First-principles data

1. MgHg2Zn3S6 [P3m1], at 1 GPa: r2SCAN+D4 mean atomic volume 21.5 Å3/atom
2. Au6Bi3Te2Se [Cm]: DFT (r2SCAN) mean atomic volume 24.5 Å3/atom
3. MgGa2SnO6 [P-3m1]: SOGGA11 (remark: doubtful: it includes the strain energy of another functional's geometry) E_f -1.54 eV/atom
4. Mg5NiO6 [C2/m]: DFT (r2SCAN) hole eff. mass (directional harmonic avg.) 1.522 mₑ, maximum local spin moment 1.666 Bohr magnetons